Computed values

crystal; space group; system; theory; remark; result
cubic La2O3; Ia-3; interstitial Ta; r2SCAN with HSE06 band edges; "a lower state may be missing; an unsure finite-size correction; a charge may not be stable; such peaks were too low in GaN"; Eem (radiative h⁺ capture, initial charge +4) 2.08 eV
cristobalite-like germanium diselenide; I4̄2d; Fe interstitial (Feᵢ); r2SCAN+rVV10 with HSE06 band edges; "a lower state may be missing; such peaks were too low in GaN"; Eem (radiative h⁺ capture, initial charge -1) 1.00 eV
BiSbTe₃; P2/m; Ta dopant on a Sb site (Ta_Sb), an ordered alloy; r2SCAN+rVV10 with HSE06 band edges; "an unsure finite-size correction; a charge may not be stable; such peaks were too low in GaN; this method missed its lab check on levels"; Eem (radiative h⁺ capture, initial charge +1) 0.31 eV